crystal; system; functional; calculated band gap [eV]; measured
fct CoPt; uniaxial strain ∥ [001]: +1%, transverse dimensions constant; r²SCAN; 0.00; unstrained CoPt (phase not stated): band gap 0 eV (metallic, no gap)